Simulation summary

According to Boltzmann transport with scattering in proportion to the density of states (r2SCAN's bands fitted to HSE06's, with spin-orbit coupling), Bi4Te3Se3 in R3m (temperature: 600, bands: hse06, doping: 19) has a Seebeck coefficient α at 600 K for 10¹⁹ cm⁻³ electron doping with relaxation time τ ∝ 1/DOS of -182 μV K⁻¹ and a thermopower at 600 K for 10¹⁹ cm⁻³ hole doping with a scattering rate proportional to the density of states of 138 μV K⁻¹.

According to Boltzmann transport with scattering in proportion to the density of states (r2SCAN's bands fitted to HSE06's, with spin-orbit coupling), PtZnNa2O4 in P2/c (temperature: 600, bands: hse06, doping: 19) has a Seebeck coefficient α at 600 K for 10¹⁹ cm⁻³ electron doping with relaxation time τ ∝ 1/DOS of -442 μV K⁻¹ and a thermopower at 600 K for 10¹⁹ cm⁻³ hole doping with a scattering rate proportional to the density of states of 488 μV K⁻¹.